Computed values

N12 run on tetragonal strontium stannate, (001) plane strained biaxially by +1.5% finished: energy relative to the unstrained cell = 4.511 meV/atom, mean in-plane stress, positive in tension = 3.959 GPa
SevenNet-l3i5 (machine-learned potential) run on sodium antimonate [Cmcm, orthorhombic], uniaxial strain ε = +2% along [010] finished: energy relative to the unstrained cell = 3.287 meV/atom, uniaxial stress, positive in tension = 4.345 GPa
DFT (PBEsol) run on In5Ga3P4As4 [Cm], +0.5% biaxial strain in the (010) plane finished: energy relative to the unstrained cell = 0.472 meV/atom, mean in-plane stress, positive in tension = 0.662 GPa
DFT (r2SCAN) run on Pr₂Zr₂O₅S₂ [I4/mmm, tetragonal], (001) plane strained biaxially by +3% (remark: doubtful: the run may have ended in a false, metastable or unconverged electronic or spin state) finished: energy relative to the unstrained cell = -204.2 meV/atom